Simulation summary

cyclo[C(CHCH)CHCHCHCH]* → cyclo[C(CHC)CHCHCHCH]* + H* on Ru(0001) was studied in RPBE//rev-vdW-DF2, where its energy barrier for the surface reaction from the adsorbed initial state equals 0.38 eV.

Within RPBE//rev-vdW-DF2, the bond scission of adsorbed CH3C(O)CHC(CH2)O that gives CH3C(O)CHCCH2* and O* on molybdenum (321) is found to have an energy barrier for the surface reaction from the adsorbed initial state of 0.40 eV.